3C-SiC (F-43m), Ga on Si's site, net spin 1 μB at charge 0 and 0 μB at charge -1 | DD-r²SCAN + one-dimensional multiphonon theory with HSE06 coupling (remark: from an extrapolated curve; near or past the s-wave limit, so it only shows fast capture; such values missed their lab check badly, and real capture can be far faster) | hole trapping cross-section at 300 K, direct multiphonon mechanism, trap charge -1 before capture: 4.5e-13 cm²
amorphous multicomponent oxide with In, Ga and Zn cations in a mole ratio of 4:1:1, In atom (neighbours O at 2.09, 2.17, 2.18, 2.20, 2.24 and 2.30 Å; nearest metal Ga at 3.13 Å), sample 5, generated by quenching, no defect introduced | r2SCAN meta-GGA (remark: not checked against measurements; a learned potential made the glass) | initial-state In 1s core-level binding energy shift relative to the In average in the defect-free film: 0.10 eV